With HSE06-D3(BJ)//r2SCAN+rVV10 with a ωB97M-V cluster correction, we obtain for the reaction Si-H* + SiH4 → Si-SiH3* + H2 (ligand exchange on a hydrogen-ended surface) on Si(100)-(2×1):H (one H per dimer atom) (periodic cell with a 1.18 nm² cross section) (remark: not checked against measurements) an adsorption energy prior to reaction (negative values indicate binding) of -0.28 eV, an E_rxn (non-interacting reactants to non-interacting products) of -0.12 eV, a reaction energy ΔE from non-interacting reactants to adsorbed products, desorption not included of -0.15 eV and an energy of desorption of the volatile reaction product of 0.04 eV.